Computed values

BEEF-vdW predicts that Na incorporated on the Nb sublattice in NbPt₂ (Immm) (1 in 9) has a density of states within about 0.4 eV of the Fermi level of 0.611 states/eV per atom. HSE06 hybrid DFT gives SrMg₂Cu₂Sn₂ (112̄0) (R3̄m) (11.2 Å film) a theoretical band gap of 0.0 eV. r2SCAN meta-GGA gives ordered Mg₀.₅Cd₀.₂₅Zn₀.₂₅Se (Cm) a volume of 26 Å³ per atom. HSE06 hybrid DFT predicts that the (11-20) surface of Rb2KAt3 (P-3m1) (5.2 Å film) has a surface energy of 0.1 J/m². HSE06 hybrid DFT gives ordered InGa₀.₅Al₀.₅Se₃ (C2/c) a lattice constant a of 12.12 Å, a lattice constant b of 16.51 Å, a lattice constant c of 6.254 Å, a density of 4.946 g/cm³, a mean distance to the nearest neighbour of 2.513 Å and a β of the conventional cell of 120.8 °. HSE06 hybrid DFT predicts that a neutral P vacancy (site 4 of 7) in In2Ga2Al3P7 (R3m) (42-atom cell) (remark: doubtful: a missing or small moment may come from starting with too little spin, or none) has a theoretical widest gap near the Fermi level of 0.346 eV, a theoretical gap between filled and empty levels of 0.000 eV, a net spin moment of the cell of 0.000 μB and a largest spin moment on one atom of 0.000 μB. MACE-MPA-0 (machine-learned potential) gives ordered CsUO₃Br₀.₅Cl₀.₅ (Pm) a bulk modulus of 21 GPa. r²SCAN+rVV10 predicts that neutral H at an interstitial site in LuSBr (Pmmn) (24-atom cell) has a theoretical widest gap near the Fermi level of 1.348 eV and a theoretical gap between filled and empty levels of 0.905 eV. r2SCAN meta-GGA gives Ba₂SrPd₄Sn₃ (P4̄m2) a density of states within about 0.4 eV of the Fermi level of 0.571 states/eV per atom. MACE-MPA-0 (machine-learned potential) gives lead metagermanate (Pm3̄m) a shear modulus (Hill average) of 87.45 GPa, a Young's modulus (Hill average) of 224.3 GPa, an elastic constant C11 of 240.4 GPa, an elastic constant C12 of 137.9 GPa, an elastic constant C44 of 125.0 GPa and a Poisson's ratio (Hill average) of 0.283. DFT (PBEsol) gives Re incorporated on the Nb sublattice in gadolinium niobate (C2/c) (12.5% Re) a net spin moment of the cell of 58 μB and a largest spin moment on one atom of 6.883 μB. HSE12s gives a neutral Zn-on-vanadium antisite defect in VCuZn₆ (P4/mmm) (32-atom cell) a density of states within about 0.4 eV of the Fermi level of 0.235 states/eV per atom, a spin polarisation near the Fermi level of 3.79 %, a net spin moment of the cell of 7.482 μB and a largest spin moment on one atom of 2.560 μB. PBEsol+D3 predicts that ordered Ba₀.₅Sr₁.₅SnO₄ (Amm2) (remark: doubtful: it includes the strain energy of another functional's geometry) has an energy of formation of -2.7 eV per atom. DFT (PBEsol) gives Pb₃Sn₂SeTe₄ (1 0 0) (I4/mmm) (8.9 Å film) an ionization potential of 4.4 eV. r2SCAN meta-GGA predicts that Ba incorporated on the Rb sublattice (site 1 of 2) in Rb₂InBiBr₆ (R3) (1 in 6) has a net spin moment of the cell of 1 μB and a largest spin moment on one atom of 0.391 μB. HSE06+D3 predicts that CdBr2 (P63mc) has a mean electron mass of 0.29 electron masses. TASK gives the (101) surface of FrAlGe (P4/nmm) (7.9 Å film) a density of states within about 0.2 eV of the Fermi level of 0.151 states/eV per atom. HSE06 hybrid DFT gives Ag₅F₄Br (1 0 0) (I4/m) (3.9 Å film) a theoretical smallest direct gap of 2.835 eV. HISS+SOC predicts that CuSn₂ (0 0 1) (Pnma) (17.6 Å film) has a work function of 4.6 eV. DFT-LDA predicts that TiIrO₄ (1 1 0) (I4₁md) (4.6 Å film) (remark: doubtful: it includes the strain energy of another functional's geometry) has a surface energy of 1.8 J/m². r2SCAN meta-GGA gives Ti₄RuNi₃ (P4/mmm) a lattice constant a of 4.269 Å and a lattice constant c of 5.987 Å. SOGGA gives Pb substituting for Al (8-fold site) in HfNi4Al3 (R-3m) (1 in 12) a density of states within about 0.4 eV of the Fermi level of 0.504 states/eV per atom. rVV10 predicts that a (0001)-oriented slab of Ru₂IrO₆ (about 8 Å thick ({111} on the underlying cubic axes)) has a density of states within about 0.2 eV of the Fermi level of 0.371 states/eV per atom. BEEF-vdW predicts that Al incorporated on the Cr sublattice in MAX-phase Cr₂GaN (1 in 16) (remark: doubtful: the cells may be in different spin or electronic states, so their differences needn't come from the stated change) has a density of states within about 0.4 eV of the Fermi level of 0.708 states/eV per atom, a spin polarisation near the Fermi level of 8.52 %, a net spin moment of the cell of 10.41 μB and a largest spin moment on one atom of 1.865 μB. HSE06 hybrid DFT predicts that Ti₂PdGe₂ (P4/mbm) has a volume of 16 Å³ per atom. mBEEF predicts that the (100) surface of BeAg2SnS4 (I-42m) (7.9 Å film) (remark: doubtful: it includes the strain energy of another functional's geometry) has a surface energy of 0.7 J/m². HSEsol gives CaCoCuGe₂ (I4̄m2) (remark: doubtful: the run may have ended in a false, metastable or unconverged electronic or spin state) a density of states within about 0.4 eV of the Fermi level of 0.306 states/eV per atom, a spin polarisation near the Fermi level of -6.29 % and a largest spin moment on one atom of 1.776 μB. DFT (PBEsol) gives La₃ZnIn₂ (1 0 1) (P4/mmm) (10.8 Å film) a surface energy of 1.1 J/m². vdW-DF gives Y₆In₂NO (Fm3̄m) (remark: doubtful: it includes the strain energy of another functional's geometry) an energy of formation of -1.3 eV per atom. r2SCAN meta-GGA predicts that MoIr₆Rh (P6̄m2) has a lattice constant a of 5.487 Å and a lattice constant c of 4.377 Å. r2SCAN meta-GGA gives ordered CdS₀.₂Se₀.₂Te₀.₆ (112̄0) (R3m) (4.4 Å film) an electron affinity of 3.4 eV. r2SCAN meta-GGA gives Ta₃MoN₂ (P3m1) a lattice constant a of 3.069 Å and a lattice constant c of 9.626 Å.